DFT results

Q: What does r²SCAN give for Hf4UC5 (space group R-3m)?
A: The magnetization M is 0.00 μ_B/atom.

Task: estimate the r2SCANh result for Be16Ge15CAs32 (space group P-4).
Answer: magnetization M 0.00 μ_B/atom

Task: estimate the r2SCAN+rVV10 result for GaCa2Se4 (space group P2_1/c).
Answer: magnetization M 0.00 μ_B/atom

Q: What does r2SCAN+rVV10 give for In2ZnSc (space group P4/mmm)?
A: The magnetization M is 0.00 μ_B/atom.

Task: estimate the r²SCAN result for Al2InPd8 (space group C2/m).
Answer: magnetization M 0.00 μ_B/atom

Q: What does B3LYP give for Hf3Sr2O8 (space group C2/m)?
A: The magnetization M is 0.00 μ_B/atom.

Task: estimate the r²SCAN result for Hf5Sb3 (space group P6_3/mcm).
Answer: magnetization M 0.00 μ_B/atom

Task: estimate the r2SCAN0 result for RuY11F36 (space group P1) (remark: the magnetic order is undecided).
Answer: magnetization M 0.10 μ_B/atom

Task: estimate the r²SCAN result for CuSbS (space group Pnma).
Answer: magnetization M 0.00 μ_B/atom

Task: estimate the r²SCAN result for VRu16Ba7O48 (space group P31m) (remark: the magnetic order is undecided).
Answer: magnetization M 0.04 μ_B/atom

Q: What does r2SCAN+rVV10 give for tetragonal BiOCl?
A: The magnetization M is 0.00 μ_B/atom.

Q: What does r²SCAN give for spinel MnO2?
A: The magnetization M is 0.00 μ_B/atom.

Task: estimate the r2SCAN+U result for NiP4O11 (space group P-1) (remark: the magnetic order is undecided).
Answer: magnetization M 0.12 μ_B/atom

Task: estimate the r²SCAN result for Al12EuO19 (space group P6_3mc) (remark: the magnetic order is undecided).
Answer: magnetization M 0.22 μ_B/atom

Task: estimate the r²SCAN result for InScSe3 (space group Cmc2_1).
Answer: magnetization M 0.00 μ_B/atom

Q: What does r²SCAN give for In2Ni9Tb (space group P4/mbm) (remark: 4f moments left out)?
A: The magnetization M is 0.00 μ_B/atom.

Q: What does r²SCAN give for tetragonal Fe3B (space group I-4)?
A: The magnetization M is 1.82 μ_B/atom.

Q: What does r²SCAN give for SnBaO2 (space group C2/c)?
A: The magnetization M is 0.00 μ_B/atom.

Task: estimate the r²SCAN result for CuSrSb (space group P6_3/mmc).
Answer: magnetization M 0.00 μ_B/atom

Q: What does r²SCAN give for ZrZnCuTe3 (space group C2/m)?
A: The magnetization M is 0.00 μ_B/atom.

Task: estimate the r²SCAN result for Zn2VO4 (space group Imma).
Answer: magnetization M 0.00 μ_B/atom

Task: estimate the r2SCAN+rVV10 result for ordered Sb2TeSe0.5S1.5 (space group Pmc2_1).
Answer: magnetization M 0.00 μ_B/atom

Task: estimate the r²SCAN result for Sc4GeSe3 (space group P2/c).
Answer: magnetization M 0.00 μ_B/atom

Q: What does r²SCAN give for Ba3Ga2O6 (space group I4/mmm)?
A: The magnetization M is 0.00 μ_B/atom.

Q: What does r²SCAN give for YC2O6 (space group I-42d)?
A: The magnetization M is 0.11 μ_B/atom.

Q: What does r²SCAN give for Ba2BiInS5 (space group Cmc21)?
A: The magnetization M is 0.00 μ_B/atom.

Task: estimate the r2SCANh result for Ca7Pd8InTe8O48 (space group P1) (remark: the magnetic order is undecided).
Answer: magnetization M 0.01 μ_B/atom

Q: What does r2SCAN+rVV10 give for Al2CuAgTe2Se2 (space group C2)?
A: The magnetization M is 0.00 μ_B/atom.

Q: What does r2SCAN+rVV10 give for Ca3SnSe4 (space group R-3m)?
A: The magnetization M is 0.00 μ_B/atom.

Q: What does r²SCAN give for Hf5ZrOs4 (space group P4/mmm)?
A: The magnetization M is 0.00 μ_B/atom.

Q: What does r²SCAN give for monoclinic Bi2O3?
A: The magnetization M is 0.00 μ_B/atom.

Q: What does HSE give for TiO2-II (space group Pbcn)?
A: The magnetization M is 0.00 μ_B/atom.